{"formula": "a-SiO2 with a surface OH coverage of 4.1 per nm²", "case": "HfCl4 adsorbed on a full inhibitor layer of (tert-butyl)(dimethylamino)dimethylsilane (bound by SiMe2(tBu)(NMe2) + H* → SiC6H15* + C2H7N; 2.1 per nm²), 1.45 nm² supercell", "xc": "ωB97M-V//r2SCAN+rVV10", "remark": "not checked against measurements; one patch of a glass that a learned potential made; the slab has a lower form", "molecular adsorption energy (negative if bound) [eV]": -0.96}
{"formula": "hydroxylated monoclinic HfO2(-111) surface with 2.3 terminal and 2.3 bridging OH groups per nm²", "case": "MoO2Cl2 adsorbed on a full inhibitor layer of (dimethylamino)trimethylsilane (bound by SiMe3(NMe2) + H* → SiC3H9* + C2H7N; 3.1 per nm²), less one molecule per cell,, 1.31 nm² supercell", "xc": "r2SCAN+rVV10", "remark": "not checked against measurements; the reference layer relaxed to a lower form", "molecular adsorption energy (negative if bound) [eV]": -2.10}
{"formula": "bare TiN(100) slab", "case": "trimethylgallium adsorbed on a full inhibitor layer of aniline (bound by aniline → C6H6N* + ½ H2; 4.5 per nm²), less one molecule per cell,, 1.78 nm² supercell", "xc": "rev-vdW-DF2//r2SCAN+rVV10", "remark": "not checked against measurements", "molecular adsorption energy (negative if bound) [eV]": -0.67}
{"formula": "bare W(110) surface", "case": "tris(tert-butoxy)(hydroxy)silane adsorbed on a full inhibitor layer of (dimethylamino)trimethylsilane (bound by SiMe3(NMe2) → SiC5H14N* + ½ H2; 2.0 per nm²), 1.48 nm² supercell", "xc": "rev-vdW-DF2//r2SCAN+rVV10", "remark": "not checked against measurements", "molecular adsorption energy (negative if bound) [eV]": -0.78}
{"formula": "bare Cu(111) surface", "case": "tris(tert-butoxy)(hydroxy)silane adsorbed on a full inhibitor layer of butanethiol (bound by BuSH → C4H9S* + ½ H2; 6.1 per nm²), 1.48 nm² supercell", "xc": "optB88-vdW//r2SCAN+rVV10", "remark": "not checked against measurements", "molecular adsorption energy (negative if bound) [eV]": -0.82}
{"formula": "bare Ru(0001)", "case": "bis(cyclopentadienyl)dimethylhafnium adsorbed on a full inhibitor layer of butanal (bound by butanal → C4H7O* + ½ H2; 3.8 per nm²), 1.57 nm² cell", "xc": "optB88-vdW//r2SCAN+rVV10", "remark": "not checked against measurements", "molecular adsorption energy (negative if bound) [eV]": -0.86}